At the PBEsol level, orthorhombic CdZn₄SeTe₄ (Imm2) shows a bulk modulus of 51 GPa. At the r2SCAN level, MoPd3 (R-3m) shows a bulk modulus of 207 GPa.